Simulation summary

* LiIn intermetallic (Pm3̄m), with the lattice vectors of LiPb: PBE computed VBM–CBM gap 0.0 eV
* scandium aluminate (R3m), ε_[112̄0] = -2%, uniaxial: GLLB-SC computed VBM–CBM gap 7.2 eV
* Ga3ScAl2N6 (P31m): HSE06 computed VBM–CBM gap 4.1 eV
* scandium indium aluminum nitride (ScInAlN₃) (I4mm), (001) biaxial strain, ε = +1.5%: PBE computed VBM–CBM gap 1.0 eV
* titanium ruthenium telluride (TiRuTe) (F4̄3m), (111) biaxial strain, ε = +4.5%: r²SCAN computed VBM–CBM gap 0.7 eV
* Hf3TiO8 (P-4m2): optB88-vdW computed VBM–CBM gap 2.4 eV
* CoCu₃Al₈ intermetallic (C2), (001) biaxial strain, ε = +0.5%: PBEsol computed VBM–CBM gap 0.0 eV
* cobalt nickel selenide (CoNiSe₂) (P3̄m1), (0001) biaxial strain, ε = -1%: PBE computed VBM–CBM gap 0.0 eV
* BiP₂RbSe₆ (P2₁): PBE+D3(BJ) computed VBM–CBM gap 1.9 eV
* NiCu₅ intermetallic (R3̄m): rev-vdW-DF2 computed VBM–CBM gap 0.0 eV
* ordered Na₀.₅Li₀.₅S (P6₃/mmc), ε_[11̄00] = +1.6%, uniaxial: SCAN computed VBM–CBM gap 1.3 eV
* ordered W₀.₅Mo₀.₅Se₁.₅Te₀.₅, sheet, uniaxial strain of +1.5% in the sheet plane, transverse to the shortest primitive vector, no Poisson relaxation: HSE06@PBE computed VBM–CBM gap 1.7 eV